Ru (0001), bare, reaction HfCl4 → HfCl3* + Cl* at a full inhibitor layer of benzaldehyde (bound by benzaldehyde → C7H5O* + ½ H2; 2.5 per nm²), less one molecule per cell,, 1.57 nm² cell / optB88-vdW//r2SCAN+rVV10 (remark: not checked against measurements; other bonds change too; the inhibitors move aside, over an unknown barrier) / reaction energy (from the separated reactants to the adsorbed products) -1.78 eV